First-principles data

cubic silver niobium telluride (Ag3NbTe4) (P-43m)
functional: r2SCAN and r2SCAN+rVV10
remark: signs depend on the cell's orientation
r41^ion: -0.41 pm/V

tetragonal Zn2GaPN4 (I-4)
functional: DFT-r2SCAN
remark: signs depend on the cell's orientation
r41^ion: 0.12 pm/V
r63^ion: 0.13 pm/V
r51^ion: -0.03 pm/V
r13^ion: -0.04 pm/V

orthorhombic NaGe3P3 (Pmc21)
functional: DFT-r2SCAN
remark: signs depend on the cell's orientation
r33^ion: 0.49 pm/V
r13^ion: 0.50 pm/V
r42^ion: 0.05 pm/V
r51^ion: 0.19 pm/V
r23^ion: 0.70 pm/V

tetragonal In2TeS2 (I41md)
functional: r2SCAN and r2SCAN+rVV10
remark: signs depend on the cell's orientation
r33^ion: -0.46 pm/V
r51^ion: -1.18 pm/V
r13^ion: -0.04 pm/V

orthorhombic Cu3TaTe2Se2 (Cmm2)
functional: r2SCAN and r2SCAN+rVV10
remark: signs depend on the cell's orientation
r51^ion: 0.13 pm/V
r13^ion: 0.41 pm/V
r33^ion: -0.27 pm/V
r23^ion: -0.12 pm/V
r42^ion: -0.27 pm/V

orthorhombic Ca2SnGeN4 (Pmn21)
functional: DFT-r2SCAN
remark: signs depend on the cell's orientation
r51^ion: 0.68 pm/V
r33^ion: -0.79 pm/V
r23^ion: -0.27 pm/V
r42^ion: 0.08 pm/V
r13^ion: 0.15 pm/V

BaTe3 (P-421m)
functional: r2SCAN and r2SCAN+rVV10
remark: signs depend on the cell's orientation
r63^ion: 4.17 pm/V
r41^ion: 0.38 pm/V

tetragonal calcium hafnium oxide (CaHfO3) (P4mm)
functional: DFT-r2SCAN
remark: signs depend on the cell's orientation
r51^ion: -15.7 pm/V
r33^ion: -4.47 pm/V
r13^ion: -3.01 pm/V

rhombohedral Cu3NbTe3S (R3m)
functional: r2SCAN and r2SCAN+rVV10
remark: signs depend on the cell's orientation
r22^ion: 0.26 pm/V
r33^ion: -0.31 pm/V
r51^ion: 0.02 pm/V
r13^ion: 0.38 pm/V

tetragonal CuGa3P2Se2 (P-4m2)
functional: DFT-r2SCAN
remark: signs depend on the cell's orientation
r51^ion: 0.13 pm/V
r13^ion: 0.29 pm/V

monoclinic ScP3O9 (Cc)
functional: DFT-r2SCAN
remark: signs depend on the cell's orientation
r42^ion: 0.54 pm/V
r23^ion: 0.39 pm/V
r11^ion: 0.29 pm/V
r13^ion: -0.28 pm/V
r33^ion: -0.15 pm/V
r21^ion: 0.27 pm/V

orthorhombic ordered Ga0.25Al0.75N (Pmn21)
functional: DFT-r2SCAN
remark: signs depend on the cell's orientation
r33^ion: 1.43 pm/V
r23^ion: -0.74 pm/V
r13^ion: -0.74 pm/V
r42^ion: -0.49 pm/V
r51^ion: -0.48 pm/V